Computed values

Compound & System & Theory & Remark & Result \\
\hline
Cu2O(100) with 5.6 bridging OH per nm² (a model of copper's native oxide) & reaction O-[C3H9Si]* + MoCl5 → O-MoCl4* + [C3H9Si]Cl at a full inhibitor layer of (dimethylamino)trimethylsilane (bound by SiMe3(NMe2) + H* → SiC3H9* + C2H7N; 2.8 per nm²), 1.43 nm² cell, gas at 10 Pa & transition-state theory on optB88-vdW//r²SCAN+rVV10 & not checked against measurements; an unconfirmed saddle; its electronic state is in doubt; the adsorbed precursor is ionized, so this holds only at about one per cell; with estimated vibrations & log10 of the net rate per site in s⁻¹, ignoring competing reactions (250 °C) -20.1; log10 of the net rate per site in s⁻¹, ignoring competing reactions (400 °C) -15.6; log10 of the net rate per site in s⁻¹, ignoring competing reactions (550 °C) -12.6 \\
gas-phase dissociation TaCl4(OMe) → TaCl4 + OCH3 & - & PBE0-D3(BJ)//ωB97X-D3(BJ) & not checked against measurements & bond dissociation energy at 0 K 3.92 eV \\
an isolated pair of neutral H and W atoms & lowest electronic state found, classical scattering by the repulsive part of the potential, by centre-of-mass energy & scalar-relativistic LDA & not checked against measurements & momentum-transfer cross section (at 100 eV) 1.18 Å²; momentum-transfer cross section (at 300 eV) 0.581 Å²; momentum-transfer cross section (at 1000 eV) 0.225 Å²; momentum-transfer cross section (at 3000 eV) 0.0834 Å² \\
clean (10$\bar{1}$0)-oriented GaN surface & O atom (bonded to H and C, and to Ga of the surface; donating an H bond to N) of intact adsorbed EtOH, surface concentration Γ = 1.01 nm⁻² & PBEsol ΔSCF on r²SCAN+rVV10 geometries & not checked against measurements; at best metastable, as a reacted form is lower & core-level O 1s binding-energy shift (relative to O bonded to H and C in gaseous EtOH) -1.39 eV \\